HSE run on GaTaC2 [P63mc, hexagonal] finished: computed band gap E_g = 1.18 eV
PBE+D3(BJ) run on α-NaS [P-62m], +2.4% biaxial strain in the (0001) plane, other dimensions held finished: electron band mass = 0.39 m_0